DFT results

Si₀.₅Ge₀.₅(100)(2×1) with one H per dimer atom, etch step Cl2(g) → Cl (on a further Ge) + Cl (on a further Si), with the surface's Si-Ge parted (the first reaction of Cl2 near the Si-Ge dimer bond of (*Ge)2(*GeH)SiH), at a site where one Ge atom starts bonded to H at 1.54, Si at 2.40, Si at 2.41, Si at 2.44 Å, 1.22 nm² cell
functional: r2SCAN+rVV10
remark: one random arrangement of the alloy
Cl-Cl distance at the transition state, a bond that the reaction breaks: 2.26 angstrom
lower limit of the imaginary vibrational frequency at the transition state: 119 cm-1

(2×1)-reconstructed Si(100) carrying one Cl on every dimer atom, etch step Cl2(g) → Cl (held as an anion, near the surface but with no covalent bond to it) + Cl (on the site's own Si and its neighbour Si), with the surface's Si-Si parted (the first reaction of Cl2 near the Si-Si back bond of (*Si)2(*SiCl)SiCl), 1.18 nm² cell
functional: r2SCAN+rVV10
Cl-Cl distance at the transition state, a bond that the reaction breaks: 2.10 angstrom
lower limit of the imaginary vibrational frequency at the transition state: 84 cm-1